Computed values

α-cristobalite SiO2(101) slab with single (Q3) silanols at a coverage of 4.9 nm⁻², C atom (in C10H24N3W; bonded to 3 H and N; one of 2 alike) of the adsorbed product of the step O-H* + W(NtBu)2(NMe2)2 → O-W(NtBu)2(NMe2)* + HNMe2, at a coverage of 0.61/nm² | r²SCAN+rVV10 (remark: the product may have lower forms) | shortest C–H bond: 1.09 Å | d_max(C–H): 1.10 Å | C–N bond length: 1.45 Å | vertical position with respect to the top non-H surface atom prior to adsorption: 2.6 Å